First-principles data

HSE06 on r2SCAN+rVV10 geometries gives monolayer GaSe-type AlSe on a polar monolayer of CuInP2Se6 (√3×√3 on 1×1 cells, rotated by 30°, the polar layer strained to fit, the polar layer's dipole towards GaSe-type AlSe, which lies on its side with the Cu) (remark: not checked against measurements) a valence band offset (GaSe-type AlSe's edge minus the polar layer's) of -0.107 eV, a valence band edge of GaSe-type AlSe relative to the vacuum below the polar layer of -6.618 eV, a conduction band offset (GaSe-type AlSe's edge minus the polar layer's) of 0.398 eV and a conduction band edge of GaSe-type AlSe relative to the vacuum below the polar layer of -4.090 eV.